Simulation summary

[transition-state theory on r²SCAN+rVV10] a-Si3N4 slab terminated by NH2 (4.3 nm⁻²) and NH (4.3 nm⁻²), tricarbonyl(trimethylenemethane)ruthenium adsorbed on a full inhibitor layer of butyltrihydroxysilane (bound by Si(nBu)(OH)3 + NH2* → SiC4H11O3* + NH3; 3.4 per nm²), less one molecule per cell,, cell footprint 1.16 nm², gas pressure set to 10 Pa (remark: not checked against measurements; one patch of a glass that a learned potential made; the reference layer relaxed to a lower form; the slab has a lower form; with estimated vibrations): log10 of the equilibrium fractional coverage by the intact molecule, ignoring reactions (250 °C) = -7.4
[r²SCAN-D4//ωB97X-D3(BJ)] gas-phase abstraction from NbF5 by CH3 to form NbF4 and CH3F (remark: the same calculation in ωB97M-V missed its lab check on activation energies; the saddle lies below the separated products): activation enthalpy at 298 K (from separated reactants, doublet path) = 81.4 kJ/mol
[r2SCAN] non-crystalline In–Ga–Zn oxide with [In]:[Ga]:[Zn] = 1:1:4, O atom (bonded to 1 In, 1 Ga and 1 Zn at 1.86 to 2.06 Å), defect-free quenched configuration #1 (remark: such values missed their lab check; a learned potential made the glass): quadrupole coupling C_Q of ¹⁷O = 5.38 MHz, field-gradient asymmetry η = 0.20
[RPBE-D3//r²SCAN+rVV10] Si(nPr)Cl3 adsorbed on α-cristobalite SiO2(101) with 2.4 OSiMe3 and 2.4 OH per nm², undissociated, 0.61 molecules/nm² (remark: not checked against measurements; one of several forms of this termination): adsorption energy (negative if bound) = -0.55 eV
[r2SCAN] low-density amorphous structure of InGaZnO4 at 4.75 grams per cubic centimetre, Ga atom (bonded to 4 O; 3.95 Å from the defect) at an O vacancy holding two H (charge 0; as two H on metals; the missing O was bonded to 1 In, 1 Ga and 1 Zn; nearest metals Ga at 2.0 Å, Zn at 2.2 Å, In at 2.2 Å, Ga at 3.0 Å and Zn at 3.7 Å) (remark: such values missed their lab check; a learned potential made the glass; the sign means little, as η is near 1): quadrupole coupling C_Q of ⁷¹Ga = 9.0 MHz, field-gradient asymmetry η = 0.94
[r²SCAN+rVV10] slab model of the orthorhombic Pca21 ZrO2 (101) surface (free-standing, 8 cation layers), polar c axis, OH⁻ groups added to the positive face and H⁺ ions to the negative face, 1 of each per 37 Å² surface cell (remark: not checked against measurements): mean cation Bader charge in cation layer 7 (counted from the polarization's positive face) = 2.68 e, mean cation Bader charge in cation layer 8 (counted from the polarization's positive face) = 2.61 e
[DD-r²SCAN] baddeleyite-type HfO2, titanium substituting for hafnium, μ_tot(q = +1) = 1 μB, μ_tot(q = 0) = 0 μB (remark: such values missed their lab check): effective phonon energy (charge +1, along the +1/0 configuration coordinate) = 31 meV, relaxation energy (charge 0, from the geometry of charge +1) = 1.41 eV, Huang Rhys factor (charge 0, from the geometry of charge +1) = 37, effective phonon energy (charge 0, along the +1/0 configuration coordinate) = 33 meV, emission width at 0 K (electron capture at charge +1) = 0.57 eV
[r²SCAN+rVV10] dichloro(tetramethylethylenediamine)cobalt adsorbed on bare Cu(111), coverage 1.14 per nm², intact (remark: partly dissociated, with a bond stretched by over 18%; at best metastable, as a reacted form is lower in r2SCAN+rVV10): deformation energy of the surface = 0.16 eV, deformation energy of the adsorbate = 1.55 eV, interaction energy of the deformed adsorbate and surface = -3.45 eV, nonlocal dispersion term of the adsorption energy = -1.02 eV